First-principles data

Q: What does r2SCAN meta-GGA give for YRhF6 (#148)?
A: The slope of Eg versus pressure is 21.1 meV/GPa, the theoretical ∂Eg/∂(ln V) is -0.29 eV, the theoretical volume deformation potential of the minimum direct band gap is -0.84 eV and the bulk modulus under hydrostatic loading is 13.7 GPa.